formula	symmetry	case	functional	remark	result
AgC2N3	Cmcm	+2% uniaxial strain along [001]	hybrid DFT (HSE06)	doubtful	directional harmonic mean hole mass ⟨1/mh*⟩⁻¹ 1.402 m₀
Al3Pt5	Pbam	-	HSE03	-	density of states within about 0.4 eV of the Fermi energy 0.240 states/eV per atom
MgPb5Se3Te3	P3m1	-4.5% biaxial strain in the (11-20) plane	r2SCAN0	-	calculated direct band gap 1.452 eV
F4Si	I-43m	-	HSE06+BSE	-	binding energy Eb of the lowest-energy direct exciton 3.757 eV; optical gap (lowest bright exciton) 8.061 eV; index of refraction n at a wavelength of 589 nm accounting for electron-hole attraction 1.351